{"compound": "amorphous oxide of In and Zn in the atomic ratio 1:3", "system": "In atom (neighbours O at 2.11, 2.11, 2.16, 2.20, 2.31 and 2.55 Å; nearest metal Zn at 3.01 Å), defect-free quenched configuration #7", "method": "LAK ΔSCF on r²SCAN geometries", "remark": "not checked against measurements; a learned potential made the glass", "core-level In 3d binding-energy shift (relative to its element's mean in the defect-free film) [eV]": 0.43}
{"compound": "hydroxylated anatase TiO2(001), with 4.7 terminal OH per nm²", "system": "reaction OH* + EtOH → OEt* + H2O (surface group's replacement), 1.28 nm² cell", "method": "RPBE//r²SCAN+rVV10", "remark": "not checked against measurements", "activation barrier (from the adsorbed state) [eV]": 1.07, "transition-state energy (relative to the separated reactants) [eV]": 0.73, "reverse barrier (from the adsorbed products) [eV]": 0.19, "overall barrier (largest rise from any state to a later one, desorption included) [eV]": 1.07}
{"compound": "titanium mononitride (TiN)", "space_group": "Fm-3m", "system": "close-packed B-type step (triangular microfacet) on the Ti-terminated (111) surface, (332) vicinal, unreconstructed one-layer step, 13.8 Å wide terraces, PBEsol lowest-energy edge termination at midpoint chemical potentials, least-coordinated Ti having 3 neighbours, Δn(N) = +0.67 per period vs. bulk and terraces", "method": "DFT-PBEsol", "remark": "the same calculation in r2SCAN+rVV10 missed its lab check; the unreconstructed terrace may be unstable against steps", "step formation energy per period (chemical potentials midway between the pure elements' limits) [meV]": -517, "step formation energy per length (chemical potentials midway between the pure elements' limits) [meV/Å]": -173.6, "step formation energy per period (Ti-rich, at pure Ti's chemical potential) [meV]": 779, "step formation energy per period (N-rich, at pure N's chemical potential) [meV]": -1813}
{"compound": "zinc-blende aluminium phosphide", "system": "vanadium substituting for aluminum", "method": "r²SCAN with HSE06 band edges", "remark": "this method missed its lab check", "highest stable charge [e]": 1}
{"compound": "gas-phase dissociative ionization e⁻ + PtMe2(PMe3) → PtMe(PMe3) + CH3⁺ + 2 e⁻", "method": "r²SCAN-D4//ωB97X-D3(BJ)", "remark": "not checked against measurements", "thermochemical threshold energy at 0 K [eV]": 12.63}
{"compound": "Sn_2 cluster on the bare CoSi2(111) surface, Si-Co-Si trilayer termination", "system": "most favorable lying-down configuration", "method": "r²SCAN+rVV10", "shortest Sn-Sn distance within the cluster [Å]": 3.58, "shortest distance to a surface Co atom [Å]": 2.62, "net Bader charge on the cluster [e]": 0.85, "net Hirshfeld spin moment on the cluster [μB]": 0.0, "adhesion energy against the free cluster frozen in this shape (positive if bound) [eV]": 6.68}
{"compound": "In/Cu(111) (single adatom, B step, triangular microfacet)", "method": "transition-state theory on r²SCAN+rVV10", "remark": "this method missed its lab check on barriers; only a scale, as the barrier is under 3 kT", "rate per path of hopping on the terrace (25 °C) [s⁻¹]": 2.2e+11, "rate per path of hopping on the terrace (100 °C) [s⁻¹]": 2.9e+11, "rate per path of hopping on the terrace (250 °C) [s⁻¹]": 4e+11, "rate per path of hopping on the terrace (400 °C) [s⁻¹]": 4.8e+11}
{"compound": "amorphous phase of In-Ga-Zn-O with 3:1:2 cation stoichiometry", "system": "O vacancy with one H 2.7 Å away (charge 0; as H on metal; the missing O was bonded to 1 In, 1 Ga and 2 Zn; the metals nearest to the vacant site are Ga at 1.7 Å, In at 2.0 Å, Zn at 2.8 Å, Zn at 3.0 Å and Zn at 3.0 Å)", "method": "HSE06 on r²SCAN geometries", "remark": "not checked against measurements; a learned potential made the glass; it may ionize in a larger cell; this form is never the stable one in HSE06", "standard deviation of the whole ESR pattern from In, Ga and H hyperfine splittings [mT]": 91.6, "standard deviation of the whole ESR pattern from In, Ga and H hyperfine splittings (without the nucleus that adds most) [mT]": 53.0, "participation ratio of the spin (as a share of a cell of about 170 atoms)": 0.038}
{"compound": "Ga on As's site near the interface of HfO2 on GaAs(110)", "system": "1.1 Å into the GaAs from interface 1, the upper (110) face of GaAs against HfO2, at a site bonded to 3 Ga + 1 Hf", "method": "DFT-HSE06", "remark": "one site in one model; one charge is only metastable; this method missed its lab check", "transition level above valence band of amorphous HfO2 (+1/0) [eV]": 3.27, "transition level below conduction band of amorphous HfO2 (+1/0) [eV]": 2.28}
{"compound": "stepped silicon (001)-(2×1) surface, nonrebonded SB edge structure, all other surface sites capped by H", "system": "reaction Si3H8(g) → SiH(SiH3)2* + H* (dissociative adsorption) at two neighbouring atoms of a step's edge (bare Si and bare Si), cell cross-section 4.73 nm² parallel to the surface", "method": "transition-state theory on RPBE//r²SCAN+rVV10", "remark": "r2SCAN+rVV10 missed its lab check on barriers; a spin crossing wasn't calculated; its electronic state is in doubt", "log10 of the rate of crossing the barrier in s⁻¹ (from the gas at 1 Torr, per free site, 400 °C)": -3.7, "log10 of the rate of crossing the barrier in s⁻¹ (from the gas at 1 Torr, per free site, 600 °C)": -2.3, "log10 of the rate of crossing the barrier in s⁻¹ (from the gas at 1 Torr, per free site, 800 °C)": -1.4, "log10 of the rate of crossing the barrier in s⁻¹ (from the gas at 1 Torr, per free site, 1000 °C)": -0.8}
{"compound": "thermal ALD of Ni2Al3 on Al-terminated Ni2Al3(10-11) from Ni(dmap)2, then AlH3(N(CH3)3)", "system": "doses: 10 Pa for 2 s then 100 Pa for 10 s, with 5 s purges, dmap: 1-dimethylamino-2-propoxide", "method": "a mean-field microkinetic model on r²SCAN+rVV10//rev-vdW-DF2 (worse than guessing on published processes)", "remark": "this model missed its lab check; growth from the precursor alone may be false; the precursor already loosens a ligand as it lands; the model has no sink for the precursor's carbon, so any that stays limits growth; saturation is unsure, as dense layers rebuild the surface; the cycles deposit an excess of the co-reactant's metal, off the film's composition, with solid AlN favoured; the co-reactant alone keeps depositing its own metal", "net Al growth per cycle (200 °C) [atoms/nm²]": 25000, "net Ni growth per cycle (200 °C) [atoms/nm²]": 1.4}
{"compound": "HfZrO4", "space_group": "Pc", "system": "Sc on Hf's site, polar orthorhombic phase, Hf and Zr in alternate (001) planes, charge 0, spin 1/2, about C1 symmetry, nucleus: O with 2 Zr at 2.11 to 2.22 Å, 1 Hf at 2.12 Å and 1 Sc at 2.32 Å, 2.77 Å from the atom with the most spin", "method": "DD-PBE0 on HSE06 geometries", "remark": "a lower, rearranged state exists", "isotropic ¹⁷O hyperfine coupling a [MHz]": -3.83, "axial ¹⁷O hyperfine coupling b (A∥ = a + 2b) [MHz]": -4.18, "quadrupole coupling eQVzz/h of ¹⁷O [MHz]": -1.49, "net spin on the atom (in its Voronoi cell) [electrons]": 0.022}
{"compound": "unsupported (011) nanosheet comprising 8 cationic layers of orthorhombic Pca21-HfO2", "system": "c as the polar axis, (1 O²⁻ added at +P, 1 O²⁻ removed at −P) per 37 Å²", "method": "LDA on r²SCAN+rVV10 geometries", "remark": "not checked against measurements; includes the effect of the field from its faces' net charge; the bare film is only metastable; it may have no barrier to the lower form; only metastable", "energy change from the bare film (per pair of charges put on the faces, negative if favorable) [eV]": 0.154}
{"compound": "bare buckled-dimer Ge(100)-p(2×2) + O (1.6 nm⁻²)", "system": "recoil ejection of GeO from the surface, recoil of 6.565 eV along the outward normal given to the entire GeO group with the ligands it shares with neighbours, 3 Ge–Ge, 1 Ge–O and 1 O–Ge surface bonds, Ge 0.82 Å beneath the top atom, cell area 1.28 nm², 0 K, one trajectory", "method": "r²SCAN molecular dynamics", "magnetic moment within the GeO's atomic spheres (at 180.13 fs) [μB]": 0.00, "magnetic moment within the GeO's atomic spheres (at 237.76 fs) [μB]": 0.00}
{"compound": "interstitial Ga near the amorphous-SiO2-on-amorphous-InGaZnO4 interface (model 2)", "system": "0.9 Å into the amorphous InGaZnO4 from interface 2, bonded to 5 O at charge +3, bonded to 3 O + 1 Si at charge +1, Fermi level at the VBM of amorphous InGaZnO4, against α-Ga", "method": "DFT-r2SCAN", "remark": "one site in one model; not converged with the cell's size; an unsure charge correction; not checked against measurements", "formation energy (charge +3) [eV]": -5.52}
{"compound": "rhodium metal (Rh)", "space_group": "Fm-3m", "system": "(111) cleavage through a layer of substitutional Cu on Rh sites, 1 Cu per 4 primitive in-plane unit cells (planar density 4.0 × 10¹⁴ cm⁻²), electrically neutral cell, fracture plane between layers initially 2.19 Å apart", "method": "r²SCAN+rVV10 on r²SCAN geometries", "remark": "the same calculation in r2SCAN missed its lab check; r2SCAN probably overstates the clean faces' magnetism", "change in the relaxed work of separation per Cu atom (its segregation energy from the crystal to the new surface, negative if it embrittles) [eV]": -0.33, "relative change in the relaxed work of separation (from the pure crystal's) [%]": -4.0}
{"compound": "ordered In0.25Al0.75P", "space_group": "P-43m", "system": "Pb(In), chemically ordered alloy", "method": "DD-RSH-CAM", "remark": "a lower state may be missing; this method missed its lab check on levels", "emission width at 300 K (hole capture at charge 0) [eV]": 0.28}
{"compound": "reaction N2H4* → 2 NH2* on Ru(0001) precovered with 2.0 tmm per nm²", "system": "1.02 nm² cell, tmm: trimethylenemethane", "method": "harmonic transition-state theory on optB88-vdW//rev-vdW-DF2", "remark": "the same calculation in rev-vdW-DF2 missed its lab check on clean surfaces' barriers; any barrier to entering the layer is left out", "log10 of the reaction probability per collision from the gas (300 °C, if the layer doesn't block it)": 0.0}
{"compound": "germanium vacancy close to the Ge(001)/GeO2 interface", "system": "0.9 Å into the Ge from interface 1, at a site bonded to 2 Ge + 2 O, Fermi level at the VBM of Ge, against Ge", "method": "DFT-HSE06", "remark": "one site in one model; includes a wider rearrangement of the stack; the carrier is trapped on other atoms nearby; not converged with the cell's size; not checked against measurements", "formation energy (charge -1) [eV]": 2.33}
{"compound": "an extra C atom in amorphous MoN", "system": "mean over cells, no tunneling", "method": "RPBE + harmonic transition-state theory on rescaled r²SCAN geometries and vibrations", "remark": "not checked against measurements; a most stable site has a host atom moved to another place, and a lower one may have been missed; the glass itself settled at a saddle, which makes this unsure; leaves out a cell with no converged saddle; for H in metallic glasses such barriers are mostly above the measured ones; a learned potential made the glass; may be off by several orders of magnitude", "log10 of the diffusivity in m²/s (25 °C)": -56.8, "log10 of the diffusivity in m²/s (100 °C)": -46.7, "log10 of the diffusivity in m²/s (400 °C)": -28.8}
{"compound": "zinc-blende GaAs", "space_group": "F-43m", "system": "Si on Ga's site next to a vacancy of As, charge 0, Cs symmetry, local vibrational mode: the 2nd highest of 3", "method": "RPBE at r²SCAN's lattice", "harmonic wavenumber (64-site cell, one k-point) [cm-1]": 323}
{"compound": "(100) surface of Si0.5Ge0.5 in the 2×1 reconstruction with one H at each end of every dimer", "system": "etch step (*Si)Ge(OH)3 + H2O(g) → *SiH + Ge(OH)4(g) (H2O breaking the last Ge-Si back bond; once the site has reacted with 2 H2O), Ge site with initial Ge-O bond lengths of 1.78, 1.79 and 1.80 Å and Ge-Si of 2.39 Å, cleavage of the 2.39 Å bond, 1.22 nm² surface cell", "method": "r²SCAN+rVV10", "remark": "not checked against measurements; one random arrangement of the alloy", "adsorption energy before reaction (negative if bound) [eV]": -0.50}
{"compound": "MoP", "space_group": "P-6m2", "system": "Re migration by the vacancy mechanism, on Mo's site, paired with a vacancy of Mo, rich limits set by the pure elements or spontaneous vacancies, ignoring other compounds", "method": "optB86b-vdW on r²SCAN geometries", "remark": "the same calculation in r2SCAN missed its lab check; diffusion in real samples may be far faster", "activation energy of diffusion with equilibrium vacancies (Mo-rich) [eV]": 6.07, "activation energy of diffusion with equilibrium vacancies (P-rich) [eV]": 4.69}
{"compound": "H at the coincidence interface of Mo(110) with two sheets of graphene", "system": "one solute per 1.12 nm² of interface, 16:22 surface-cell match, rotation angle 6.2°, graphene under -0.1% and -2.6% in-plane strain", "method": "RPBE+D4", "remark": "the same calculation in r2SCAN missed its lab check; an idealized interface, with no sites tried inside the graphene; its dispersion energy is unsure; its electronic state is unsure", "Rice-Wang change in the work of separation per solute atom (negative if embrittling) (solute on the graphene fracture surface) [eV]": 1.78}
{"compound": "monoclinic ZrO2", "space_group": "P21/c", "system": "N on O's site next to interstitial F, charge -1, spin 1/2, on the O site with 3 Zr at a mean 2.09 Å, about C1 symmetry, nucleus: F with 1 N at 2.16 Å, 3 Zr at 2.23 to 2.54 Å and 3 O at 2.36 to 2.47 Å, part of the defect, 2.16 Å from the atom with the most spin", "method": "DFT-HSE06", "remark": "this charge is never the stable one", "net spin on the atom (in its Voronoi cell) [electrons]": 0.081, "net s spin on the atom (in its PAW sphere) [electrons]": 0.006, "net p spin on the atom (in its PAW sphere) [electrons]": 0.065}
{"compound": "AlN(10-10) fully covered with Al–OH and N–H groups (one adsorbate per top-layer Al or N)", "system": "band of the antisymmetric C-H stretch of CH3 bonded to Si (6 modes per cell) at the reacting site after the step O-H* + SiMe3(NMe2) → O-SiMe3* + HNMe2, cell covering 0.9 square nanometres", "method": "r²SCAN+rVV10", "remark": "not checked against measurements; the product may have lower forms", "infrared intensity (per cell, field normal to the surface) [km/mol]": 22}
{"compound": "an extra Al atom in amorphous sp²-bonded BN", "system": "charge +1, Fermi level at mid-gap, mean over cells' lowest sites", "method": "DFT-r2SCAN", "remark": "not checked against measurements; the glass is a bond-switching model; the glass settled further in some cells", "solution energy (against bulk Al) [eV]": -2.66, "solution energy (against a free Al atom) [eV]": -6.24}
{"compound": "indium(III) phosphide (InP)", "space_group": "F-43m", "system": "ordered alloy formed by replacing 1 out of every 8 In atoms with Be, cell formula In7BeP8, SG F-43m, charge 0, tensile axis [111], other σ_ij = 0", "method": "DFT-r2SCAN", "true tensile stress (at 1% tensile strain) [GPa]": 0.95, "true tensile stress (at 2.5% tensile strain) [GPa]": 2.40, "true tensile stress (at 5% tensile strain) [GPa]": 4.80, "true tensile stress (at 7.5% tensile strain) [GPa]": 7.02, "true tensile stress (at 8.8% tensile strain) [GPa]": 7.69, "true tensile stress (at 10% tensile strain) [GPa]": 8.22}
{"compound": "clean w-ZnO(10-10)", "system": "ligand transfer O* + PF5 → O-PF4* + F*, which hands F to a top Zn atom (originally bonded to 3 O), simulation cell with a 1.34 nm² cross-section parallel to the surface", "method": "ωB97M-V//r²SCAN+rVV10", "remark": "not checked against measurements", "adsorption energy before reaction (negative if bound) [eV]": -2.14, "reaction energy (from the separated reactants to the product) [eV]": -2.04}
{"compound": "the reaction CH3CH(CH3)OH* → CH3C(CH3)OH* + H* on Ir(111) precovered with 1.9 (Cp) per nm²", "system": "1.61 nm² cell", "method": "RPBE//rev-vdW-DF2", "remark": "the layer has a lower arrangement that the search missed; any barrier to entering the layer is left out", "energy of the transition state relative to the gas-phase reactant [eV]": 1.38}
{"compound": "amorphous oxide of Ga and Zn in the atomic ratio 1:5", "system": "O atom (of a hydroxyl; neighbours Zn at 2.01 Å (which has 4 O), Zn at 2.06 Å (4 O), Zn at 2.10 Å (4 O); H at 0.968 Å; 0.97 Å from the defect) at interstitial H (charge +1; as a hydroxyl; nearest metals Zn at 2.6 Å, Zn at 2.6 Å, Zn at 2.7 Å, Zn at 3.1 Å and Ga at 3.4 Å)", "method": "DFT-r2SCAN", "remark": "not checked against measurements; a learned potential made the glass; includes a lasting rearrangement of the glass; without the cell's charged background, about 0.2 eV higher per unit of positive charge; with the core hole its sign may differ", "initial-state O 1s binding-energy shift (relative to its element's mean in the defect-free film) [eV]": 0.82, "initial-state O 1s binding-energy shift (relative to the same atom without the defect) [eV]": 1.05}
{"compound": "m-phase Hf0.5Zr0.5O2 (P21/c) containing calcium at 3.12% and tantalum at 6.25% of all cations", "system": "zero external stress, random alloy modelled by one Zr15Hf14Ta2CaO64 SQS", "method": "HSE06 on r²SCAN+rVV10 geometries", "remark": "not checked against measurements", "highest filled level relative to the polar Pca21 phase's (aligned at the anions) [eV]": -0.01, "lowest empty level relative to the polar Pca21 phase's (aligned at the anions) [eV]": -0.08}